Task: estimate the rev-vdW-DF2 result for Al2B4N3Sb3 (No. 156).
Answer: near-Fermi-level density of states (DOS, window half-width ≈ 0.4 eV) 0.257 states/eV per atom

Task: estimate the PBEsol result for Hf8Si7Ge (No. 69) (in the Ti8Si7Ge lattice).
Answer: near-Fermi-level density of states (DOS, window half-width ≈ 0.4 eV) 0.365 states/eV per atom

Task: estimate the LDA result for Mo3ReS6Se2 (No. 156) (remark: doubtful).
Answer: near-Fermi-level density of states (DOS, window half-width ≈ 0.4 eV) 0.268 states/eV per atom

Task: estimate the PBE result for LiIr6P4 (P-6m2).
Answer: near-Fermi-level density of states (DOS, window half-width ≈ 0.4 eV) 0.404 states/eV per atom

Q: What does PBEsol give for Mg2HgIn2Pb (No. 6)?
A: The near-Fermi-level density of states (DOS, window half-width ≈ 0.4 eV) is 0.408 states/eV per atom.

Task: estimate the PBE result for Be2NiMgAl2 (No. 6) (under 12 GPa).
Answer: near-Fermi-level density of states (DOS, window half-width ≈ 0.4 eV) 0.333 states/eV per atom

Q: What does PBEsol give for InCuO (Cmme)?
A: The near-Fermi-level density of states (DOS, window half-width ≈ 0.4 eV) is 0.148 states/eV per atom.

Q: What does optB88-vdW give for HfNbTi2O8 (Pmmm) (-1.2% biaxial strain in the (001) plane)?
A: The near-Fermi-level density of states (DOS, window half-width ≈ 0.4 eV) is 0.422 states/eV per atom.